DFT results

r²SCAN gives CoCrLi₂S₄ [C2/m, No. 12] a volume of 15.0 Å³ per atom.

r2SCAN+U predicts that Fe₅Li₅O₂₄Si₇ [P1, No. 1] has a hole mass (along b) of 3.2 m_e and a hole mass (at 3° from the normal to the ab plane) of 14 m_e.

HSE06 predicts that AgMg2Nb2O8 [P-1] has a calculated band gap of 2.09 eV.

r2SCAN shifted to the HSE06 gap gives N₇Pa₃Pu [Cmcm, No. 63] a refractive index at 589 nm (along a) of 3.59, a refractive index at 589 nm (along b) of 3.73 and a refractive index at 589 nm (along c) of 3.96.

r²SCAN gives Ba₂CuO₆Te [I4/mmm, No. 139] a bulk over shear modulus of 1.83, a longitudinal sound speed of 5.49 km/s, a transverse sound speed of 3.08 km/s, a mean sound speed of 3.43 km/s, a Debye temperature of 428 K and a minimum lattice thermal conductivity of 1.1 W/(m K).

r²SCAN gives InPd₂Y₂ [C2/c, No. 15] a states at the Fermi level per eV per atom of its element (Y 4d) of 0.66, a states at the Fermi level per eV per atom of its element (Pd 4d) of 0.19, a states at the Fermi level per eV per atom of its element (In 5s) of 0.021 and a states at the Fermi level per eV per atom of its element (In 5p) of 0.73.

HSE06 predicts that BaCeO2I [Cmcm] has a sizes of the largest moments within atomic spheres (Ce) of 0.92 μB.

r2SCAN+rVV10 predicts that AgInLa₂Se₅ [Cmc2₁, No. 36] has a mean Bader charge (Ag) of 0.32 e, a mean Bader charge (La) of 1.86 e, a mean Bader charge (In) of 1.16 e and a mean Bader charge (Se) of -1.04 e.

r2SCAN+rVV10 gives C₆H₉GdO₉ [P2₁, No. 4] a mean Bader basin volume (Gd) of 13.7 Å³, a mean Bader basin volume (H) of 4.8 Å³, a mean Bader basin volume (C) of 6.3 Å³ and a mean Bader basin volume (O) of 15.1 Å³.

r2SCAN+U predicts that CsCuF₆Rh [Imma, No. 74] has a volume of 15.7 Å³ per atom.

r²SCAN gives FHoSe [Pnma, No. 62] a bulk over shear modulus of 2.64, a longitudinal sound speed of 4.24 km/s, a transverse sound speed of 2.13 km/s, a mean sound speed of 2.39 km/s, a Debye temperature of 257 K and a minimum lattice thermal conductivity of 0.62 W/(m K).

r²SCAN gives Hf₅ScZr₆ [Cmmm, No. 65] an absorption of a small sphere in water (400 to 700 nm) of 18 μm²/μm³ and an absorption of a small sphere in water (700 to 1350 nm) of 5.0 μm²/μm³.

r²SCAN gives Ga₂Ge₃La₃ [I4cm, No. 108] a mean Bader basin volume (La) of 23.2 Å³, a mean Bader basin volume (Ga) of 22.3 Å³ and a mean Bader basin volume (Ge) of 27.4 Å³.

r²SCAN gives Ag₂BaZn₅ [Immm, No. 71] a field gradient Vzz (Ba) of -6.83 ×10²¹ V/m², a field gradient's asymmetry (Ba) of 0.71, a quadrupole coupling size (Ba) of 39.0 MHz, a highest NQR line (Ba) of 21.0 MHz, a field gradient Vzz (Ag) of -2.14 ×10²¹ V/m² and a field gradient's asymmetry (Ag) of 0.01.

r²SCAN predicts that RuWZn [P4/nmm, No. 129] has a colour CIELAB (L*) of 80, a colour CIELAB (a*) of -1, a colour CIELAB (b*) of -4 and a colour CIELAB (C*) of 4.

r²SCAN gives Y6Al2C [Fm-3m] a mean Bader basin volume (Y) of 19.7 Å³, a mean Bader basin volume (Al) of 43.4 Å³ and a mean Bader basin volume (C) of 18.2 Å³.